Q: What does PW91 give for InN2Y [P4/mmm] (-1% uniaxial strain along [110]) (remark: doubtful)?
A: The electronic density of states near the Fermi level (within about 0.2 eV) is 0.030 states/eV per atom.

Task: estimate the PBEsol result for CGe5 [P3m1].
Answer: electronic density of states near the Fermi level (within about 0.2 eV) 0.103 states/eV per atom

Task: estimate the SCAN result for NbO4W [Cmmm] (-1.5% uniaxial strain along [010], other dimensions held).
Answer: electronic density of states near the Fermi level (within about 0.2 eV) 0.457 states/eV per atom

Q: What does rev-vdW-DF2 give for MnNi2 [I4/mmm] (remark: not the ground state)?
A: The electronic density of states near the Fermi level (within about 0.2 eV) is 1.573 states/eV per atom and the spin polarization ratio near the Fermi energy is 15.63 %.